Calculated properties

O4TaV in C2/m, monoclinic by r2SCAN+U -> V spin moment magnitude (with SOC) 1.47 Bohr magnetons
AcCoNbO6 in C2 by r2SCAN+U -> CBM effective mass 24.00 mₑ
ScZr3Co4 in Pmmm by r2SCAN meta-GGA -> logarithmic volume derivative of the magnetic moment 1.53, bulk modulus 128 GPa
AsCr2 in P-62m, hexagonal by r2SCAN meta-GGA -> Cr 3d partial density of states at the Fermi level per eV per Cr atom 0.47, As 4s partial density of states at the Fermi level per eV per As atom 0.031, As 4p partial density of states at the Fermi level per eV per As atom 0.15
Tl2AcNp3O12 in R-3m by r2SCAN meta-GGA -> spin polarization at EF 95 %
Ag5Cl5Hg4P8 in C2/m, monoclinic by r2SCAN meta-GGA -> effective mass of holes in the a direction 1.1 mₑ, hole effective mass along [010] 1.7 mₑ, out-of-plane hole effective mass (⊥ ab) 3.1 mₑ
Al6AuCuY2 in P4mm, tetragonal by r2SCAN meta-GGA -> average Y Bader charge 1.64 e, average Cu Bader charge -2.60 e, average Au Bader charge -3.27 e, average Al Bader charge 0.43 e
C8H8N2O4S2 in P-1, triclinic by r2SCAN+rVV10 -> shortest H–N bond length 1.05 Å, shortest C–H bond length 1.08 Å, shortest C–N bond length 1.15 Å, C–C nearest-neighbor distance 1.39 Å, shortest O–S bond length 1.43 Å
Zr6VAs2 in P-62m by r2SCAN meta-GGA -> plasma energy 1.90 eV, Fermi-surface rms average of vF 1.90 ×10⁵ m/s, ρλ 28.1 ×10⁻¹⁶ Ω m², lowest plasma frequency ωp 1.81 eV, max. plasma freq. 1.94 eV, ρ × λ (best axis) 26.9 ×10⁻¹⁶ Ω m²
C3Hf2Nb in Pnma, orthorhombic by r2SCAN meta-GGA -> interband part of Im ε(ω) at a photon energy of 3 eV 12, interband part of Im ε(ω) at a photon energy of 5 eV 10
CrSe4SnZn in Imma, orthorhombic by r2SCAN meta-GGA -> bulk modulus K 65 GPa
Ga3La2Pt4Zn in P-4m2, tetragonal by r2SCAN meta-GGA -> Zn quadrupolar coupling magnitude 0.611 MHz, highest ν_NQR(Zn) 0.183 MHz
K3NbO8Ti2 in P-3m1, trigonal by r2SCAN shifted to the HSE06 gap -> long-wavelength refractive index 1.92, high-frequency dielectric constant 3.67, 589 nm refractive index 1.97, Δn(λ → ∞) 0.114, birefringence at 589 nm 0.122, Abbe's number 24
La5PtTe4 in I4/mmm, tetragonal by r2SCAN+rVV10 -> number of 5s electrons per tellurium atom in filled states 1.6, occupied Te 5s band center relative to the Fermi level -12.05 eV, number of 5p electrons per tellurium atom in filled states 4.4, occupied Te 5p band center relative to the Fermi level -3.78 eV
AsCoGeO6 in C2/c, monoclinic by r2SCAN+U -> volumetric mass density 5.83 g/cm³
F10SbTa in P-1, triclinic by r2SCAN+rVV10 -> hole effective mass at 6° from the a axis 12 mₑ, hole mass 7° off the (010) normal 19 mₑ